{"formula": "tetragonal Rb₄SSe", "sg": "#123", "case": "(1 0 1) facet, film 13.5 angstroms in thickness", "xc": "hybrid DFT (HSE06)", "surface energy σ [J/m2]": 0.15}
{"formula": "tetragonal lithium magnesium bismuth arsenide (Li₂Mg₂BiAs)", "sg": "#115", "xc": "PBEsol+D3", "cell volume per atom [Å³/atom]": 21.8}
{"formula": "orthorhombic Cu₃SbS₄", "sg": "#31", "case": "P dopant on a Sb site (P_Sb), on 1 of 4 sublattice sites", "xc": "DFT (r2SCAN)", "density of electronic states g(E) within roughly 0.4 eV on either side of the Fermi level [states/eV per atom]": 0.148}
{"formula": "trigonal intermetallic Ag₅Cu₄", "sg": "#157", "case": "(101̄0) facet, film 16.5 angstroms in thickness", "xc": "r2SCAN+D3(BJ)", "workfunction [eV]": 4.20}
{"formula": "delta-TaNO", "case": "neutral missing Ta atom (v_Ta), supercell of 30 atoms", "xc": "DFT (r2SCAN)", "remark": "doubtful", "largest local spin magnetic moment μ_spin [Bohr magnetons]": 1.486}
{"formula": "K2NaRhH6", "sg": "P-3m1", "case": "Ca substituting for K, 1 in 12", "xc": "DFT (r2SCAN)", "cell length a [Å]": 5.737, "lattice parameter c [Å]": 5.640, "mean distance between the dopant and its 9 nearest neighbours [Å]": 2.533, "relative variation of the volume per atom [%]": -2.603}
{"formula": "rhombohedral magnesium telluride (MgTe)", "sg": "#166", "case": "neutral interstitial F (Fᵢ), supercell of 28 atoms", "xc": "DSH", "remark": "doubtful", "total spin moment per cell [Bohr magnetons]": 1}
{"formula": "orthorhombic iron nickel boride (FeNiB)", "sg": "#46", "xc": "PET-OMat-S (machine-learned potential)", "E_form [eV atom⁻¹]": -0.24}
{"formula": "monoclinic Hf₂GeSiO₈", "sg": "#5", "xc": "HSE06@PBE", "theoretical widest band gap in the vicinity of the Fermi level [eV]": 6.574, "theoretical HOMO-LUMO gap [eV]": 6.574}
{"formula": "cubic strontium aluminum niobium oxide (Sr₂AlNbO₆)", "sg": "#225", "case": "Ga dopant on an Al site (Ga_Al), on 1 of 4 sublattice sites", "xc": "DFT-PBEsol", "energy of substitution [eV]": 3.16}
{"formula": "tetragonal intermetallic MoRh₄Pt₄", "sg": "#139", "case": "(1 0 0) facet, film 8.2 angstroms in thickness", "xc": "DFT (r2SCAN)", "workfunction [eV]": 5.17}
{"formula": "NpSeO₅", "case": "atomically thin sheet", "xc": "hybrid DFT (HSE06)", "CBM depth below vacuum [eV]": 4.63}
{"formula": "TiS3", "sg": "P21/m", "case": "Co substituting for S (site 3 of 3), 1 in 24", "xc": "DFT-PBEsol", "theoretical widest band gap in the vicinity of the Fermi level [eV]": 0.253, "theoretical HOMO-LUMO gap [eV]": 0.253, "measured": "undoped TiS3 (P21/m): band gap = 1.3 eV"}
{"formula": "AmOCl", "sg": "P4/nmm", "case": "(100) surface, 3.9 Å film", "xc": "DFT (r2SCAN)", "largest local spin magnetic moment μ_spin [Bohr magnetons]": 6.030}
{"formula": "hexagonal titanium vanadium aluminum nitride (Ti₂V₂AlN₃)", "sg": "#194", "xc": "PET-OMAD-S (machine-learned potential)", "c44 [GPa]": 152.1, "isotropic Poisson ratio (VRH)": 0.243}
{"formula": "orthorhombic Sr₂Ag₄SbAs₃", "sg": "#21", "case": "P dopant on an As site (P_As) (8-fold site), on 1 of 9 sublattice sites", "xc": "DFT (r2SCAN)", "cell length a [Å]": 6.298, "unit-cell edge length b [Å]": 6.336, "lattice parameter c [Å]": 11.55, "mean distance between the dopant and its 8 nearest neighbours [Å]": 2.921, "relative variation of the volume per atom [%]": -0.624}